{"compound": "ordered AlSb0.75As0.25", "space_group": "P-43m, no. 215", "system": "P_i, an ordered alloy", "method": "DD-RSH-CAM", "shortest P–Al bond length, q = +1 [Å]": 2.26, "shortest P–Al bond length, q = -1 [Å]": 2.31}